Mg4SeTe3 (space group R3m) (-1.6% biaxial strain in the (0001) plane) was studied in r2SCAN meta-GGA, where its lowest zone-center optical phonon frequency (negative if imaginary) equals 31.17 cm-1, its average high-frequency dielectric constant equals 4.844, its orientationally averaged refractive index in the long-wavelength limit equals 2.201 and its Δn (n_e − n_o) equals 0.005.

Within DFT (PBEsol), AlInCdO4 (space group Imma) is found to have a lowest zone-center optical phonon frequency (negative if imaginary) of 105.2 cm-1, an average high-frequency dielectric constant of 4.472, an average κ_L at room temperature of 12.51 W/m·K, an average lattice thermal conductivity of the isotopically pure crystal at room temperature of 12.66 W/m·K and an orientationally averaged refractive index in the long-wavelength limit of 2.115.

Within DFT (PBEsol), Li2GeMoN4 (space group I-4) (+1% biaxial strain in the (001) plane) is found to have a computed min. direct gap of 1.632 eV.

Within SOGGA11, Mo2SrSi2C (space group P4/mmm) is found to have a computed E_g of 0.00 eV.

Within HSE06 hybrid DFT, SbNbO4 (space group Cmc21) (+0.8% biaxial strain in the (001) plane) is found to have a lowest zone-center optical phonon frequency (negative if imaginary) of 64.77 cm-1.

In5PAs4 (space group Imm2) was studied in HSE06 hybrid DFT, where its computed E_g equals 0.55 eV.

Within rev-vdW-DF2, ThSe2Cl2 (space group C2/m) is found to have a formation energy per atom of -1.71 eV atom⁻¹.

Within BEEF-vdW, GaZr2P (space group Cmcm) is found to have an atomic volume of 19.1 Å3/atom.